intermetallic Cr₄Pt₁₅Cu (space group P4/mmm, #123) by r2SCAN => formation energy -0.3 eV/atom
barium copper osmium oxide (Ba₂CuOsO₆) (space group I4/mmm, #139) by r2SCAN => formation energy -1.9 eV/atom